Computed values

Compound & Symmetry & Functional & X-ray absorption cross section at the first maximum of the fluorine K edge from the Bethe–Salpeter equation [Mb] \\
\hline
NF3 & F23 & the Bethe-Salpeter equation for an X-ray absorption spectrum (on r2SCAN's bands) & 4.82 \\